First-principles data

compound; symmetry; case; theory; calculated band gap [eV]
FrRbK2OBr2; I4mm; lattice fixed to that of FrRbK2OI2; HSE06; 2.14
BaAu2Bi2; P21/m; -; HSE06; 0.00
LaAg2InO4; P-3m1; -; DSH; 2.57
TiSnO4; I41md; -; N12-SX; 3.50
TiAg; P-3m1; 2 + 2 superlattice; PBEsol+DMFT; 0.00
T′-La2CuO4; I4/mmm; -; HSE06; 0.00
TaIrSi; F-43m; -3% strain applied along the [111] axis; WC; 0.65
CsKSn2O3; C2; lattice fixed to that of CsKPb2O3; r2SCAN; 1.81
MoPt2Co; P4/mmm; -; PBEsol; 0.00
Rb3CuI2; Immm; lattice fixed to that of Rb3AuI2; HSE06; 2.69
Mo2Co2PtNi; P4/mmm; on the lattice of Fe2Co2PtNi; HSE06; 0.00
Cs3SeO4H; P-43m; -; HSE06; 3.17